K2CdSnS4 [I-42m] was studied in SevenNet-l3i5 (machine-learned potential), where its Voigt–Reuss–Hill shear modulus equals 9.05 GPa, its E_VRH equals 23.63 GPa, its elastic constant C11 equals 32.65 GPa, its elastic constant C12 equals 11.85 GPa, its elastic constant C13 equals 7.20 GPa and its elastic constant C33 equals 71.85 GPa.

Within r2SCAN, Ga2Se2Te [I41md] is found to have a Voigt–Reuss–Hill shear modulus of 18.37 GPa, an E_VRH of 44.55 GPa, an elastic constant C11 of 59.01 GPa, an elastic constant C12 of 12.42 GPa, an elastic constant C13 of 11.65 GPa and an elastic constant C33 of 44.95 GPa.

Within SevenNet-0 (machine-learned potential), Sr2Zr2Sb2OF2 [I4/mmm] is found to have a Voigt–Reuss–Hill shear modulus of 31.87 GPa, an E_VRH of 83.74 GPa, an elastic constant C11 of 181.1 GPa, an elastic constant C12 of 97.86 GPa, an elastic constant C13 of 47.03 GPa and an elastic constant C33 of 62.25 GPa.

Sr2Pd3ZnAlGa3 [Cm] was studied in PET-OMat-S (machine-learned potential), where its Voigt–Reuss–Hill shear modulus equals 16.53 GPa, its E_VRH equals 45.95 GPa, its highest zone-center phonon frequency of the computed cell equals 259.4 cm⁻¹, its energy relative to the composition-weighted average of Sr2Pd3ZnGa4 and Sr2Pd3ZnAl4 in their P-4m2 forms equals -1.098 meV per atom, its VRH Poisson's ratio equals 0.390 and its polycrystalline P-wave velocity equals 3.792 km/s.

Within SevenNet-l3i5 (machine-learned potential), Zr2PdGa [P4/mmm] (remark: doubtful: it relaxed to a cell whose proportions differ from the given one's by over 8%) is found to have a Voigt–Reuss–Hill shear modulus of 18.73 GPa, an E_VRH of 53.49 GPa, an elastic constant C11 of 130.9 GPa, an elastic constant C12 of 112.7 GPa, an elastic constant C13 of 137.4 GPa and an elastic constant C33 of 177.3 GPa.

CaZn3Ge2 [C2/m] was studied in PET-OMAD-S (machine-learned potential), where its Voigt–Reuss–Hill shear modulus equals 20.58 GPa, its E_VRH equals 55.59 GPa, its VRH Poisson's ratio equals 0.351, its polycrystalline P-wave velocity equals 3.931 km/s, its transverse wave speed c_T in a polycrystalline solid equals 1.885 km/s and its Θ_D (elastic) equals 239.8 K.

Sc4Si3GeO14 [P1] was studied in rigid-ion Morse (force field), where its Voigt–Reuss–Hill shear modulus equals 78.99 GPa, its E_VRH equals 201.5 GPa, its highest zone-center phonon frequency of the computed cell equals 1080 cm⁻¹, its energy relative to the composition-weighted average of Sc2Si2O7 and Sc2Ge2O7 in their P21/c forms equals 4.239 meV per atom, its VRH Poisson's ratio equals 0.276 and its polycrystalline P-wave velocity equals 8.416 km/s.

CdGaBiTe [Cm] was studied in SevenNet-l3i5 (machine-learned potential), where its Voigt–Reuss–Hill shear modulus equals 11.92 GPa, its E_VRH equals 32.12 GPa, its elastic constant C11 equals 52.54 GPa, its elastic constant C12 equals 28.01 GPa, its elastic constant C13 equals 24.00 GPa and its elastic constant C33 equals 57.98 GPa.